Simulation summary

| formula | symmetry | case | functional | change in cell volume [%] |
|---|---|---|---|---|
| MgB2GeO6 | R-3 | at 8 GPa | HSE06 | -4.390 |
| WAl2 | P6422 | at 2 GPa | r²SCAN | -1.140 |
| Hf2SnS2Se4 | P3m1 | at 3 GPa | HSE06+D3 | -9.020 |
| NiCu10Al3 | P3m1 | at 12 GPa | r²SCAN | -6.710 |
| Ba5YC6 | C2/m | at 2 GPa | PBEsol | -3.811 |
| ordered Cd0.375Hg0.125Zn0.5Se | R3m | at 1.5 GPa | r²SCAN | -2.501 |
| SeO3 | P-42_1c | at 4 GPa | r2SCAN+D3(BJ) | -13.19 |
| La4Ag3Au | P4/mmm | at 1 GPa | r²SCAN | -1.642 |
| PtSSe | P3m1 | at 3 GPa | r2SCAN+D3(BJ) | -7.774 |
| chalcopyrite CuBSe2 | - | at 6 GPa | HSE06 | -5.444 |
| WHfS2Te2 | P-3m1 | at 4.5 GPa | r2SCAN+D3(BJ) | -7.391 |
| CSe2 | P4_2/mnm | at 6 GPa | r2SCAN+rVV10 | -28.16 |
| GeSb4Se7 | P-3m1 | at 8 GPa | r2SCAN+rVV10 | -12.29 |
| Fe2Si | P-62m | at 3 GPa | PBEsol | -3.352 |
| AgCu2Al4 | R-3m | at 8 GPa | r²SCAN | -6.106 |
| Ta5AgIn4 | P4/mmm | at 8 GPa | r²SCAN | -4.628 |
| Ge2HgS2Te | P-3m1 | at 1.5 GPa | r²SCAN | -2.180 |
| anti-ThCr2Si2-type Dy2BiO2 | - | at 10 GPa | PBEsol | -11.89 |
| Cu2HgSiS4 | I-42m | at 8 GPa | HSE06 | -8.444 |
| Sc8ZrN6 | R-3 | at 1.5 GPa | r²SCAN | -1.105 |
| InGa3Al4N8 | P3m1 | at 12 GPa | HSE06 | -5.181 |
| ordered In0.125Ga0.875Se0.875S0.125 | P3m1 | at 3 GPa | r2SCAN+D3(BJ) | -7.274 |
| ordered Hf0.5Zr0.5NiSi2 | P4mm | at 2 GPa | r²SCAN | -1.348 |
| Ba2AuAg3Ge4 | P-4m2 | at 6 GPa | r²SCAN | -7.245 |